Simulation summary

| Formula | Case | Method | Remark | Result |
|---|---|---|---|---|
| bare TiN(100) surface | reaction [C2H5S]* + Ru(tmm)(CO)3 → [C2H5S]Ru(tmm)(CO)2* + CO (Ru(tmm)(CO)3 = tricarbonyl(trimethylenemethane)ruthenium) at a full inhibitor layer of diethyl sulfide (bound by Et2S → C2H5S* + C2H5*; 2.2 per nm²), 1.78 nm² surface unit cell | r2SCAN+rVV10 | an unconfirmed saddle | reacting Ru-S distance at the transition state 3.04 Å; reacting Ru-C distance at the transition state 2.46 Å |
| amorphous HfO2 film surface with an areal OH density of 6.7/nm² | dimethylbis(methylcyclopentadienyl)hafnium adsorbed on a full inhibitor layer of acetylacetone (enol) (bound by Hacac + OH* → C5H7O2* + H2O; 3.3 per nm²), 1.19 nm² surface unit cell | transition-state theory on HSE06-D3(BJ)//r2SCAN+rVV10 | not checked against measurements; one patch of a glass that a learned potential made; with estimated vibrations | activation energy for molecular desorption from the Arrhenius equation at 250 °C 0.66 eV; log10(k_des/s⁻¹) for molecular desorption at 150 °C 10.4; log10(k_des/s⁻¹) for molecular desorption at 250 °C 12.0; log10(k_des/s⁻¹) for molecular desorption at 350 °C 13.0 |
| amorphous SiO2 with a methylated surface, used as a model of SiOCH, having 2.8 Si-CH3 and 1.4 OH per square nanometer | reaction O-H* + Co(iPr-amd)2 → O-Co(iPr-amd)* + HiPr-amd (Co(iPr-amd)2 = bis(N,N'-diisopropylacetamidinato)cobalt) at a full inhibitor layer of (dimethylamino)trimethylsilane (bound by SiMe3(NMe2) + H* → SiC3H9* + C2H7N; 0.7 per nm²), cell footprint 1.45 nm², gas pressure set to 10 Pa | transition-state theory on r2SCAN+rVV10 | not checked against measurements; from a constrained structure, not a true saddle; its electronic state is in doubt; one patch of a glass that a learned potential made; the slab may have a lower form; with estimated vibrations | log kb (base 10, backward reaction, s⁻¹) at 250 °C 12.0 |
| bare copper(111) | reaction [CH3S]* + Ru(tmm)(CO)3 → [CH3S]Ru(tmm)(CO)2* + CO (Ru(tmm)(CO)3 = tricarbonyl(trimethylenemethane)ruthenium) at a full inhibitor layer of methanethiol (bound by MeSH → CH3S* + ½ H2; 6.1 per nm²), less one molecule per cell,, cell footprint 1.48 nm², gas pressure set to 10 Pa | transition-state theory on rev-vdW-DF2//r2SCAN+rVV10 | not checked against measurements; an unconfirmed saddle; the separated products may be too high; with estimated vibrations | log10 of the net turnover frequency in s⁻¹ at 150 °C, neglecting competing reactions -14.6; log10 of the net turnover frequency in s⁻¹ at 250 °C, neglecting competing reactions -12.0; log10 of the net turnover frequency in s⁻¹ at 350 °C, neglecting competing reactions -10.3 |